Compound, Space group, System, Method, Surface energy [J/m²]
rhombohedral InGaNAs (11-20) surface, R3m, 5.7 Å slab, DFT-LDA, 0.92